{"formula": "coincidence interface of Cu(111) with C-terminated 3C-SiC(-1-1-1)", "case": "near-coincidence 13:9 cell, rotated through 13.9°, SiC layer under -1.4% and -1.4% in-plane strain", "xc": "r2SCAN", "remark": "an idealized interface", "shortest Cu-C distance across the interface [Å]": 1.98, "shortest Cu-Si distance across the interface [Å]": 2.51}